Calculated properties

## ScSrSi4N7 (P63mc, No. 186)
r²SCAN results
net spin moment: 0.00 μB/atom

## Dy2Tb3Te6 (C2/m, No. 12)
r²SCAN+rVV10 results
remark: 4f moments left out
net spin moment: 0.00 μB/atom

## ZnCuAgGeTe4 (I-4, No. 82)
HSE06 results
net spin moment: 0.00 μB/atom

## ScRbO2 (P63/mmc, No. 194)
r²SCANh results
net spin moment: 0.00 μB/atom

## In2Ba3O5Te (P4/mmm, No. 123)
r²SCAN results
net spin moment: 0.00 μB/atom

## CuGePSe (R3m, No. 160)
r²SCAN results
net spin moment: 0.00 μB/atom

## Tl4SrLi (Cmcm, No. 63)
r²SCAN results
net spin moment: 0.00 μB/atom

## Mn4Fe2Ga3 (P-3m1)
r²SCAN results
net spin moment: 2.10 μB/atom